Simulation summary

Cl at the Σ3(111)[1-10] coherent twin boundary in fcc Cu, 1.51 solute atoms per nm² by DFT (r2SCAN) (remark: this method missed its lab check; the solute's site lies off the boundary plane) => energy change on moving the solute from its most stable bulk Cu site to the most stable segregation site (negative if bound) 0.01 eV